Relaxed structures from a DFT study of RuO4 adsorbed on hydroxylated wurtzite ZnO(0001), with 5.6 bridging OH per nm²

They can include metastable forms and reference structures, such as a clean host or a free molecule. Learned potentials proposed many of the starting structures, and made any amorphous part.

A slab (H12O58RuZn48), relaxed in r2SCAN+rVV10 with the first 54 atoms held:
119
Lattice="11.174 0 0 -5.587 9.677 0 0 0 29" pbc="T T F"
H 0.863 1.576 5
H 6.45 1.576 5
H 0.863 4.802 5
H 6.45 4.801 5
H 0.863 8.027 5
H 6.45 8.027 5
O 0.86 1.577 5.964
O 6.447 1.577 5.964
O 3.672 3.197 5.997
O 9.259 3.197 5.997
O 0.86 4.803 5.964
O 6.447 4.803 5.964
O -1.915 6.423 5.997
O 3.672 6.423 5.997
O 0.86 8.028 5.964
O 6.447 8.029 5.964
O -1.915 9.648 5.997
O 3.672 9.649 5.997
Zn 4.475 1.585 6.592
Zn 10.062 1.585 6.592
Zn 1.898 3.19 6.626
Zn 7.486 3.19 6.626
Zn -1.112 4.81 6.592
Zn 4.475 4.81 6.592
Zn -3.688 6.416 6.626
Zn 1.899 6.416 6.626
Zn -1.112 8.036 6.592
Zn 4.475 8.036 6.592
Zn -3.688 9.642 6.626
Zn 1.898 9.642 6.626
O 4.606 1.587 8.586
O 10.193 1.587 8.586
O 1.752 3.179 8.559
O 7.339 3.179 8.559
O -0.981 4.812 8.586
O 4.606 4.812 8.586
O 1.752 6.405 8.559
O 7.339 6.405 8.559
O -0.981 8.038 8.586
O 4.606 8.038 8.586
O -3.836 9.63 8.559
O 1.752 9.63 8.559
Zn 3.638 3.2 9.166
Zn 9.225 3.2 9.166
Zn -1.949 6.425 9.166
Zn 3.638 6.425 9.166
Zn -1.949 9.651 9.166
Zn 3.638 9.651 9.166
Zn 0.864 1.565 9.272
Zn 6.451 1.565 9.272
Zn 0.864 4.791 9.272
Zn 6.451 4.79 9.272
Zn 0.864 8.016 9.272
Zn 6.451 8.016 9.272
O 9.183 0.003 11.145
O 3.591 3.197 11.112
O -1.993 6.4 11.137
O 3.573 6.431 11.121
O -2.001 9.644 11.112
O 0.866 1.544 11.234
O 6.475 1.561 11.219
O 9.188 3.212 11.161
O 0.881 4.803 11.244
O 6.458 4.811 11.222
O 0.896 8.042 11.22
O 6.471 7.995 11.222
Zn 4.559 1.581 11.665
Zn 4.545 4.819 11.684
Zn -1.024 8.03 11.66
Zn 4.553 8.041 11.668
Zn 10.143 1.599 11.761
Zn -1.019 4.822 11.767
Zn 1.788 3.162 11.895
Zn 7.34 3.189 11.91
Zn -3.797 9.599 11.919
Zn 1.778 6.436 11.951
Zn 7.379 6.4 11.976
Zn 1.787 9.641 11.978
O 4.523 1.598 13.578
O 4.472 4.826 13.601
O -1.04 8.057 13.567
O 4.521 8.05 13.584
O 10.159 1.67 13.734
O -0.98 4.835 13.736
O 1.8 3.091 13.881
O 7.311 3.197 13.899
O -3.761 9.535 13.915
O 7.402 6.375 13.971
O 1.769 6.467 13.962
O 1.811 9.655 13.982
Zn 3.705 3.192 14.325
Zn 9.194 3.267 14.252
Zn 3.689 6.452 14.324
Zn -1.855 9.658 14.292
Zn -1.862 6.477 14.406
Zn 3.719 9.658 14.358
Zn 0.794 1.423 14.491
Zn 0.88 4.751 14.457
Zn 6.244 1.592 14.572
Zn 6.215 4.801 14.58
Zn 6.249 7.96 14.579
Zn 0.646 8.059 14.6
O 5.252 0.086 15.7
O 5.258 3.224 15.684
O 5.253 6.405 15.68
O 5.272 9.521 15.666
O -0.592 6.862 15.921
O -1.639 3.417 16.297
O 1.046 2.174 16.448
O 0.695 4.599 16.389
H 5.134 0.229 16.643
H 5.113 3.27 16.633
H 0.192 5.429 16.55
H 5.13 6.445 16.632
H -0.925 7.496 16.563
H 5.15 9.636 16.617
Ru -0.288 2.915 17.273
O 10.216 1.467 17.911
O -0.033 3.802 18.683

A slab (H12O58RuZn48), relaxed in r2SCAN+rVV10 with the first 54 atoms held:
119
Lattice="11.174 0 0 -5.587 9.677 0 0 0 29" pbc="T T F"
H 0.863 1.576 5
H 6.45 1.576 5
H 0.863 4.802 5
H 6.45 4.801 5
H 0.863 8.027 5
H 6.45 8.027 5
O 0.86 1.577 5.964
O 6.447 1.577 5.964
O 3.672 3.197 5.997
O 9.259 3.197 5.997
O 0.86 4.803 5.964
O 6.447 4.803 5.964
O -1.915 6.423 5.997
O 3.672 6.423 5.997
O 0.86 8.028 5.964
O 6.447 8.029 5.964
O -1.915 9.648 5.997
O 3.672 9.649 5.997
Zn 4.475 1.585 6.592
Zn 10.062 1.585 6.592
Zn 1.898 3.19 6.626
Zn 7.486 3.19 6.626
Zn -1.112 4.81 6.592
Zn 4.475 4.81 6.592
Zn -3.688 6.416 6.626
Zn 1.899 6.416 6.626
Zn -1.112 8.036 6.592
Zn 4.475 8.036 6.592
Zn -3.688 9.642 6.626
Zn 1.898 9.642 6.626
O 4.606 1.587 8.586
O 10.193 1.587 8.586
O 1.752 3.179 8.559
O 7.339 3.179 8.559
O -0.981 4.812 8.586
O 4.606 4.812 8.586
O 1.752 6.405 8.559
O 7.339 6.405 8.559
O -0.981 8.038 8.586
O 4.606 8.038 8.586
O -3.836 9.63 8.559
O 1.752 9.63 8.559
Zn 3.638 3.2 9.166
Zn 9.225 3.2 9.166
Zn -1.949 6.425 9.166
Zn 3.638 6.425 9.166
Zn -1.949 9.651 9.166
Zn 3.638 9.651 9.166
Zn 0.864 1.565 9.272
Zn 6.451 1.565 9.272
Zn 0.864 4.791 9.272
Zn 6.451 4.79 9.272
Zn 0.864 8.016 9.272
Zn 6.451 8.016 9.272
O 3.575 3.204 11.13
O 9.194 3.206 11.143
O -1.974 6.394 11.138
O 3.618 6.437 11.119
O 3.599 9.636 11.135
O -1.973 9.671 11.133
O 0.876 1.548 11.233
O 6.431 1.576 11.219
O 0.914 4.799 11.221
O 6.458 4.811 11.213
O 6.446 7.989 11.237
O 0.876 8.05 11.197
Zn 10.136 1.571 11.708
Zn -0.98 4.808 11.735
Zn 4.542 4.815 11.726
Zn -1.028 8.035 11.677
Zn 4.535 1.626 11.787
Zn 4.538 8.03 11.806
Zn 7.338 3.19 11.886
Zn 1.802 6.45 11.896
Zn -3.791 9.594 11.891
Zn 1.778 9.654 11.929
Zn 1.778 3.174 11.971
Zn 7.385 6.395 11.96
O 4.556 4.825 13.629
O -1.053 8.028 13.593
O 10.107 1.612 13.654
O 4.464 1.687 13.719
O -0.865 4.767 13.686
O 4.481 8.052 13.74
O 7.362 3.202 13.846
O 1.816 6.576 13.826
O 7.354 0.017 13.88
O 1.696 3.077 13.948
O 7.481 6.349 13.939
O -3.748 9.5 13.879
Zn 9.246 3.256 14.168
Zn -1.785 6.385 14.344
Zn -1.849 9.655 14.305
Zn 0.759 1.42 14.387
Zn 9.249 0.022 14.451
Zn 3.682 6.361 14.511
Zn 0.699 8.084 14.527
Zn 3.648 3.324 14.557
Zn 6.296 4.795 14.578
Zn 0.943 4.944 14.613
Zn 6.289 7.971 14.584
Zn 6.275 1.6 14.652
O 11.013 0.104 15.69
O 5.48 3.202 15.745
O 2.702 4.823 15.728
O -0.227 6.422 15.689
O 5.47 6.452 15.723
O -0.303 9.612 15.673
O 8.115 1.075 16.21
O -1.666 3.465 16.224
H 10.971 0.245 16.642
H -0.356 6.397 16.641
H -0.382 9.599 16.63
H 5.55 3.243 16.704
H 2.736 4.815 16.688
H 5.433 6.464 16.683
Ru 8.775 2.279 17.281
O 7.506 3.022 18.13
O 9.961 1.529 18.238

A slab (H12O58RuZn48), relaxed in r2SCAN+rVV10 with the first 54 atoms held:
119
Lattice="11.174 0 0 -5.587 9.677 0 0 0 29" pbc="T T F"
H 0.863 1.576 5
H 6.45 1.576 5
H 0.863 4.802 5
H 6.45 4.801 5
H 0.863 8.027 5
H 6.45 8.027 5
O 0.86 1.577 5.964
O 6.447 1.577 5.964
O 3.672 3.197 5.997
O 9.259 3.197 5.997
O 0.86 4.803 5.964
O 6.447 4.803 5.964
O -1.915 6.423 5.997
O 3.672 6.423 5.997
O 0.86 8.028 5.964
O 6.447 8.029 5.964
O -1.915 9.648 5.997
O 3.672 9.649 5.997
Zn 4.475 1.585 6.592
Zn 10.062 1.585 6.592
Zn 1.898 3.19 6.626
Zn 7.486 3.19 6.626
Zn -1.112 4.81 6.592
Zn 4.475 4.81 6.592
Zn -3.688 6.416 6.626
Zn 1.899 6.416 6.626
Zn -1.112 8.036 6.592
Zn 4.475 8.036 6.592
Zn -3.688 9.642 6.626
Zn 1.898 9.642 6.626
O 4.606 1.587 8.586
O 10.193 1.587 8.586
O 1.752 3.179 8.559
O 7.339 3.179 8.559
O -0.981 4.812 8.586
O 4.606 4.812 8.586
O 1.752 6.405 8.559
O 7.339 6.405 8.559
O -0.981 8.038 8.586
O 4.606 8.038 8.586
O -3.836 9.63 8.559
O 1.752 9.63 8.559
Zn 3.638 3.2 9.166
Zn 9.225 3.2 9.166
Zn -1.949 6.425 9.166
Zn 3.638 6.425 9.166
Zn -1.949 9.651 9.166
Zn 3.638 9.651 9.166
Zn 0.864 1.565 9.272
Zn 6.451 1.565 9.272
Zn 0.864 4.791 9.272
Zn 6.451 4.79 9.272
Zn 0.864 8.016 9.272
Zn 6.451 8.016 9.272
O 3.585 3.194 11.13
O 9.168 3.194 11.123
O -2.006 6.418 11.121
O 3.595 6.418 11.13
O -2.006 9.643 11.123
O 3.585 9.643 11.13
O 0.884 1.582 11.228
O 6.471 1.568 11.228
O 0.884 4.803 11.229
O 6.475 4.789 11.219
O 0.885 8.024 11.229
O 6.475 8.037 11.219
Zn 4.553 1.576 11.691
Zn 10.14 1.585 11.69
Zn -1.036 4.807 11.686
Zn 4.565 4.803 11.7
Zn -1.036 8.031 11.685
Zn 4.564 8.034 11.7
Zn 7.35 6.413 11.936
Zn 1.779 3.191 11.964
Zn 7.366 3.182 11.967
Zn 1.786 6.414 11.96
Zn -3.809 9.645 11.967
Zn 1.779 9.636 11.964
O 4.528 1.565 13.61
O 10.116 1.595 13.61
O -1.066 4.815 13.605
O 4.574 4.794 13.62
O -1.065 8.022 13.604
O 4.574 8.042 13.619
O 7.347 6.415 13.899
O 1.805 3.205 13.963
O 7.389 3.157 13.952
O 1.826 6.415 13.952
O 1.805 9.626 13.963
O -3.785 9.673 13.952
Zn 3.722 3.191 14.317
Zn -1.909 6.419 14.311
Zn 3.745 6.418 14.311
Zn 3.723 9.646 14.316
Zn 9.292 3.208 14.352
Zn -1.882 9.628 14.351
Zn 0.671 1.59 14.585
Zn 6.258 1.565 14.584
Zn 0.67 4.819 14.585
Zn 0.67 8.014 14.585
Zn 6.298 4.782 14.656
Zn 6.298 8.049 14.656
O -0.293 3.208 15.69
O 5.28 3.167 15.696
O -0.267 6.418 15.677
O 5.234 6.42 15.727
O -0.293 9.629 15.689
O 5.28 9.67 15.696
O 7.893 5.033 16.313
O -3.271 7.793 16.308
H -0.438 3.253 16.639
H -0.378 6.42 16.634
H -0.438 9.589 16.639
H 5.181 3.178 16.652
H 5.03 6.424 16.668
H 5.178 9.663 16.652
Ru -3.298 6.415 17.35
O -1.892 6.415 18.309
O 6.534 6.417 18.392
